First-principles data

| Compound | Symmetry | Theory | Stiffness coefficient c44 [GPa] | Stiffness coefficient c55 [GPa] | Stiffness coefficient c66 [GPa] | Stiffness coefficient c14 [GPa] | Stiffness coefficient c15 [GPa] | Stiffness coefficient c16 [GPa] |
|---|---|---|---|---|---|---|---|---|
| Ti7Cr2O17 | P-1 | r2SCAN+U | 101 | 140 | 130 | -17.2 | 27.6 | 42.0 |